vdW-DF2 run on AuSnBi (R3) (remark: doubtful: it includes the strain energy of another functional's geometry) finished: heat of formation = 0.1 eV atom⁻¹
PET-MAD-S 1.6 (machine-learned potential) run on zirconium gallium antimonide Zr6GaSb2 (P-62m, no. 189) finished: heat of formation = -0.7 eV atom⁻¹
DFT (r2SCAN) run on intermetallic Y3UBi4 (Pm-3m, no. 221) finished: heat of formation = -1.0 eV atom⁻¹
PET-OMat-S (machine-learned potential) run on Zr3MoVRuSi3 (Pm, no. 6) finished: heat of formation = -0.8 eV atom⁻¹
optPBE-vdW run on ordered AgCl0.5Br0.5 (I-42d, no. 122) finished: heat of formation = -0.5 eV atom⁻¹
AM05 run on intermetallic Ti12Zn2AlGa (Fm-3, no. 202) (remark: doubtful: it includes the strain energy of another functional's geometry) finished: heat of formation = -0.2 eV atom⁻¹
BEEF-vdW run on Ba2ZnNAs (P21/m) (remark: doubtful: it includes the strain energy of another functional's geometry) finished: heat of formation = -0.8 eV atom⁻¹
AM05 run on Ta4Mo2ZnGa3 (Amm2) (remark: doubtful: it includes the strain energy of another functional's geometry) finished: heat of formation = -0.2 eV atom⁻¹